Simulation summary

With r²SCAN, we obtain for N trapped at a vacancy of Rh in RhSi [Pnma] (N next to 3 Si and 1 Rh) a shortest N-Si distance of 1.75 Å, a shortest N-Rh distance of 2.27 Å and a distance of N from the nearest ideal Rh site (a vacated one) of 1.18 Å.